Formula; Method; Remark; VBM of the film relative to the substrate [eV]; CBM of the film relative to the substrate [eV]
I4/mmm Ca4As2O(001) on F-43m AlSb(110); r2SCAN+rVV10 with HSE06 band edges; -; -0.328; -0.0226
BaTe(100) (Fm-3m)/Sr4P2O(001) (I4/mmm) heterojunction; r2SCAN+rVV10 with HSE06 band edges; -; 0.155; 0.293
ZnS(110) (F-43m)/SrZnF4(001) (I41/a) heterojunction, coincidence cell 2; r2SCAN+rVV10 with HSE06 band edges; -; 3.92; -0.332
LiCl(100) (Fm-3m)/CuAlO2(01-12) (R-3m) heterojunction; r2SCAN+rVV10 with HSE06 band edges; -; -2.19; 2.21
SrO(100) (Fm-3m)/ZnP2(001) (P43212) heterojunction; r2SCAN+rVV10 with HSE06 band edges; -; -1.70; 0.954
LaOBr(001) (P4/nmm)/Ba2ZrO4(001) (I4/mmm) heterojunction; r2SCAN+rVV10 with HSE06 band edges; -; -2.69; -2.28
AlSb(110) (F-43m)/KErTe2(10-14) (R-3m) heterojunction; r2SCAN+rVV10 with HSE06 band edges; 4f levels left out; 0.472; 0.379
MgCl2(0001) (P-3m1)/Zn2SnO4(101) (Imma) [spinel (111)] heterojunction; r2SCAN+rVV10 with HSE06 band edges; -; -3.50; 0.690